Simulation summary

Task: estimate the r2SCAN+rVV10 result for a free-standing (101) slab of polar orthorhombic (Pca21) Hf$_{0.5}$Zr$_{0.5}$O$_2$ with 8 cation layers (polar axis c, Hf and Zr in alternate planes, with 2 × (F⁻ added on the positive face and O replaced by F on the negative face) per 37 Å² cell) (remark: not checked against measurements; includes the effect of the field from its faces' net charge; it may have no barrier to the lower form; only metastable).
Answer: surface excess stress per side of the slab, parallel to the 5.04 Å cell axis (negative if compressive) 0.87 N/m, half the slab's total excess 2D stress perpendicular to the 5.04 Å lattice vector (tensile positive) 5.23 N/m and absolute in-plane excess shear stress per surface parallel to the 5.04 Å cell edge 0.83 N/m